DFT results

At the RPA@PBEsol//r²SCAN+rVV10 level, AlMe2Cl adsorbed on hydroxylated anatase TiO2(001), with 4.7 terminal OH per nm² (coverage 0.78 per nm², intact) (remark: not checked against measurements; the real surface's reconstruction is left out; counts from the monomer, though the vapour can be largely dimers; at best metastable, as a reacted form is lower in r2SCAN+rVV10) shows an adsorption energy (negative if bound) of -1.50 eV. According to r²SCAN+rVV10//rev-vdW-DF2, Ir(EtCp)(cod) adsorbed on Ir(111) precovered with 5.0 O per nm² (1.61 nm² cell, cod: 1,5-cyclooctadiene) (remark: the same calculation in rev-vdW-DF2 missed its lab check on clean surfaces) has an adsorption energy (negative if bound) of -1.85 eV and a change in adsorption energy from the clean surface (positive if weaker) of -0.20 eV.